At the PBE level, CaGa2As2 (R-3m) shows a net magnetization of 0.00 μB per atom.
According to r²SCAN, Cu7O8 (Immm) has a net magnetization of 0.09 μB per atom.
According to r2SCAN+rVV10, NaLaVO4 (P4/nmm) has a net magnetization of 0.00 μB per atom.
At the r²SCAN level, La5NiSn2 (Fmmm) (remark: the magnetic order is undecided) shows a net magnetization of 0.11 μB per atom.
At the PBE level, Li2Be5H12 (C2) shows a net magnetization of 0.00 μB per atom.
According to r2SCAN+U, NaLi2FeF6 (Fm-3m) has a net magnetization of 0.00 μB per atom.
According to r2SCAN+U, Cs2GaMoF6 (Fm-3m) has a net magnetization of 0.00 μB per atom.
At the r²SCAN level, zinc-blende cobalt mononitride shows a net magnetization of 0.00 μB per atom.
According to LDA, YRu3Be2 (P6/mmm) has a net magnetization of 0.00 μB per atom.
According to r²SCAN, LuNi4C (P6/mmm) (remark: the magnetic order is undecided) has a net magnetization of 0.05 μB per atom.
At the r2SCAN+rVV10 level, Cs2NaAs7 (P21) shows a net magnetization of 0.00 μB per atom.
At the r²SCAN level, KBeVO4 (I-4) shows a net magnetization of 0.00 μB per atom.
At the r2SCAN+rVV10 level, V2OTe2 (I4/mmm) shows a net magnetization of 0.00 μB per atom.
At the r2SCAN+U+rVV10 level, Sr2FeO3 (Immm) shows a net magnetization of 0.00 μB per atom.
According to r²SCAN, Ti2NbAu (Ama2) has a net magnetization of 0.00 μB per atom.
According to HSEsol, TlAuS2 (P4/mbm) has a net magnetization of 0.00 μB per atom.
According to r2SCAN+rVV10, HfTaSe (P4/mmm) has a net magnetization of 0.00 μB per atom.
According to r²SCAN, MoTcN10Cl5 (Pm) has a net magnetization of 0.12 μB per atom.
According to r2SCAN+U+rVV10, AlMoI2Br4 (Pmc21) has a net magnetization of 0.00 μB per atom.
At the r2SCAN+rVV10 level, thallium tetrafluoroaluminate (TlAlF4) (I4/mcm) shows a net magnetization of 0.00 μB per atom.
At the r2SCAN+U level, Li4Cr3F12 (Pnnn) (remark: the magnetic order is undecided) shows a net magnetization of 0.53 μB per atom.
At the r²SCAN level, FeZn (P4/mmm) shows a net magnetization of 1.26 μB per atom.
According to HSE06, double perovskite Ba2YSbO6 (Fm-3m) has a net magnetization of 0.00 μB per atom.
According to r²SCAN, Li3RhCd3Ge (Pmm2) has a net magnetization of 0.00 μB per atom.